Calculated properties

| Crystal | Case | Theory | Bader charge of Sr (average) [e] | Bader charge of Hf (average) [e] | Bader charge of Zr (average) [e] | Bader charge of W (average) [e] | Bader charge of O (average) [e] |
|---|---|---|---|---|---|---|---|
| antipolar orthorhombic Pbca Hf0.5Zr0.5O2 with cation fractions of 3.12% strontium and 3.12% tungsten | stress-free, one quasi-random Hf15Zr15SrWO64 cell | r2SCAN+rVV10 | 1.59 | 2.73 | 2.69 | 3.14 | -1.34 |